BeSnN2 (Pna21) was studied in r2SCAN meta-GGA, where its mean LO phonon frequency ω$_{LO}$ equals 87 meV.
Within r2SCAN meta-GGA, calcium scandium rhodium oxide (Ca$_3$ScRhO$_6$) (R$\bar{3}$c) is found to have a total (electronic + ionic) dielectric constant of 15.2.
copper cadmium fluoride (CuCdF$_4$) (I4/mcm) was studied in r2SCAN meta-GGA, where its Cu RMS displacement per axis at 0 K equals 0.043 Å, its Cd RMS displacement per axis at 0 K equals 0.037 Å and its F RMS displacement per axis at 0 K equals 0.063 Å.
Within r2SCAN+rVV10, platinum diselenide (PtSe$_2$) (R$\bar{3}$m) (remark: without LO-TO splitting) is found to have an ω$_{max}$(Γ) of 231 cm-1.